Simulation summary

Formula & Symmetry & System & Functional & Remark & ΔE_f [eV] \\
\hline
PdAl3 & Pnma & neutral vacant Al site (site 2 of 2), 32-atom simulation cell, Pd-rich chemical potentials & HSE06 & doubtful: it includes the strain energy of another functional's geometry & 0.70 \\
Mg14ZrNi & P-6m2 & neutral vacant Mg site (next to 10 Mg and 2 Zr), 32-atom host supercell, chemical potentials taken from the elemental phases & optB88-vdW & doubtful: it includes the strain energy of another functional's geometry & 1.26 \\